Si(100)-(2×1), with one H on each dimer atom, etch step (*Si)2(*SiH)SiH + Cl2(g) → (*Si)2SiHCl + *SiHCl (Cl2 breaking the Si-Si dimer bond), 1.18 nm² cell by RPBE//r²SCAN+rVV10 (remark: r2SCAN+rVV10 missed its lab check on barriers; a lower path may exist) -> activation barrier (from the adsorbed state) 0.35 eV, transition-state energy (relative to the separated reactants) 0.50 eV, reverse barrier 3.10 eV, overall barrier (largest rise from any state to a later one) 0.50 eV
gas-phase ion-pair formation e⁻ + WEtF5 → WEtF4⁺ + F⁻ + e⁻ by B2GP-PLYP-D3(BJ)//ωB97X-D3(BJ) (remark: not checked against measurements) -> thermochemical threshold energy at 0 K 9.07 eV
Ga vacancy near the interface of Al2O3 on GaN(0001), 0.8 Å into the GaN from interface 1, the Ga face, (0001), of GaN against Al2O3, at a site bonded to 3 N + 1 O, Fermi level at the VBM of GaN, against α-Ga by DFT-r2SCAN (remark: one site in one model; the defect moves or rebonds away from this site; includes a wider rearrangement of the stack; not converged with the cell's size; not checked against measurements) -> formation energy (charge +4) 4.13 eV, formation energy (charge +3) 3.78 eV, formation energy (charge +2) 4.73 eV, formation energy (charge +1) 6.17 eV
gallium dangling bond back-bonded to three nitrogen atoms near the interface of SiO₂ with the (11̄00) surface of GaN, 0.7 Å into the GaN from interface 2, total charge 0, reaction: Ga• + H2 → Ga-H + H by RPBE (remark: one path at one site in one model; the end was held apart, and is no minimum; not checked against measurements) -> reaction energy (final less initial state) 1.47 eV
reaction Mo((CH3)3CN)2Cl2* → Mo(CH3C(CH2)(CH3)N)((CH3)3CN)Cl2* + H* on Mo(110) by r²SCAN+rVV10//rev-vdW-DF2 (remark: the same calculation in rev-vdW-DF2 missed its lab check; it probably has a faster way to split) -> activation barrier from the adsorbed reactant 0.73 eV, energy of the transition state relative to the gas-phase reactant -5.39 eV
SrCu2Sb2 (space group P4/nmm), r2SCAN structure by DFT-PBEsol -> product ρλ of resistivity and mean free path (constant mean free path, along a) 15.0 ×10⁻¹⁶ Ω m², product ρλ of resistivity and mean free path (constant mean free path, along c) 47.6 ×10⁻¹⁶ Ω m², product ρλ of resistivity and mean free path (constant mean free path, from the conductivity's mean over directions) 19.5 ×10⁻¹⁶ Ω m²
wurtzite gallium(III) nitride (space group P6₃mc), point defect Hᵢ, charge 0, spin 1/2, about C3v symmetry, nucleus: Ga with 4 N at 1.94 to 1.95 Å, 4.06 Å from the atom with the most spin, mean of 3 alike by DD-PBE0 on HSE06 geometries (remark: this charge is never the stable one; the isotropic part lacks core polarization) -> isotropic ⁶⁹Ga hyperfine coupling a 82.6 MHz, axial ⁶⁹Ga hyperfine coupling b (A∥ = a + 2b) 6.91 MHz
Si₄O₅N₂ on a Si(001) substrate, Si dangling bond (backed by three Si, a centre of the Pb family) near the interface, 0.9 Å from interface 1 on the Si side by DFT-HSE06 (remark: one site in one model; this method failed its lab check) -> transition level above valence band of Si (0/-1) 1.08 eV, transition level below conduction band of Si (0/-1) 0.05 eV, transition level above valence band of amorphous Si4O5N2 (0/-1) 3.57 eV, transition level below conduction band of amorphous Si4O5N2 (0/-1) 2.43 eV
α-aluminum oxide, point defect Fe(Al), defect conc. 1E20/cm3, q = +2, 3 unpaired e⁻, excl. free-carrier scattering by r²SCAN + T-matrix and Boltzmann transport (remark: this method missed its lab check on dopants that give free carriers; the defect's scattering is probably a little low; leaves out scattering by the defect's spin or reorientation) -> lattice thermal conductivity at 300 K (perpendicular to c) 33.2 W/(m K), lattice thermal conductivity at 300 K (along c) 34.6 W/(m K)
Si–Si bond cleavage in the silicon cluster model SiH₂(SiH₃)-SiH₃ by HF and H₃O⁺ in aqueous solution, microsolvated by 3 additional H2O, c(preassociated etchant) = 1 mol/L, direct path without an adduct by r²SCAN-D4/SMD//B3LYP-D4 (remark: this method missed its lab check) -> Gibbs energy barrier at 25 °C (largest rise from the reactants or any minimum reached first) 138.8 kJ/mol, log10 of the Eyring rate per bond in s⁻¹ (25 °C, 1 mol/L of preassociated etchant) -11.5
surface reaction NH₂NH(ads) → NH₂N(ads) + H(ads) on the Mo/N-terminated (001) plane of β-Mo₂N by harmonic transition-state theory on RPBE//rev-vdW-DF2 -> log10 of the forward rate constant in s⁻¹ (200 °C) 0.7, log10 of the forward rate constant in s⁻¹ (300 °C) 2.9, log10 of the forward rate constant in s⁻¹ (400 °C) 4.4, log10 of the backward rate constant in s⁻¹ (300 °C, per site at unit coverages) 0.8
(101) surface of α-cristobalite SiO₂ with a single-silanol density of 4.9 nm⁻², Mo atom (in C5MoO5; bonded to 5 C, and to O of the surface) of the adsorbed product of the step Mo(CO)6 → Mo(CO)5* + CO, adsorbed at an areal density of 0.61/nm² by r²SCAN ΔSCF on r²SCAN+rVV10 geometries (remark: not checked against measurements; the product may have lower forms; less sure for a transition metal in a compound) -> core-level Mo 3d5/2 binding-energy shift (relative to Mo bonded to 6 C in gaseous hexacarbonylmolybdenum) -0.99 eV, initial-state part of the Mo 3d5/2 shift (relative to Mo bonded to 6 C in gaseous hexacarbonylmolybdenum) -0.45 eV, final-state (screening) part of the Mo 3d5/2 shift (relative to Mo bonded to 6 C in gaseous hexacarbonylmolybdenum) -0.54 eV